DFT results

Crystal	Functional	Shortest bond from adsorbate Ta to surface N [Å]	Shortest bond from adsorbate Ta to surface Ta [Å]	Shortest bond from adsorbate O to surface Ta [Å]	Shortest bond from adsorbate N to surface Ta [Å]	Longest Ta-O bond length within the adsorbate [Å]	Longest C-O bond length within the adsorbate [Å]
Ta(CH$_3$O)$_2$(NH$_2$)* on the N-terminated ε-TaN(10$\bar{1}$1) surface	rev-vdW-DF2	2.06	2.89	2.06	2.29	2.12	1.43